Crystal, Functional, Bond dissociation enthalpy at 298 K [kJ/mol]
gas-phase reaction SiCl2(OH)2 → SiCl(OH)2 + Cl, r²SCAN-D4//PBE0-D3(BJ), 467.1